compound	case	theory	remark	net Al loading per cycle at T = 400 °C [atoms/nm²]	net Ni loading per cycle at T = 400 °C [atoms/nm²]
thermal ABC-type ALD of NiAl (A = NiCl₂, B = Al(CH₃)₂Cl, C = H₂) on Al-terminated NiAl(100)	doses: 10 Pa for 2 s then 100 Pa for 10 s then 100 Pa for 10 s, with 5 s purges	a mean-field microkinetic model on RPBE//rev-vdW-DF2 (worse than guessing on published processes)	this model missed its lab check; growth may be false or begin too cold, as the functionals may put it too far downhill; growth from the precursor alone may be false; saturation is unsure, as dense layers rebuild the surface; self-limited growth, off the film's composition, with solid C favoured; the amount may depend on the film's assumed reach	28	18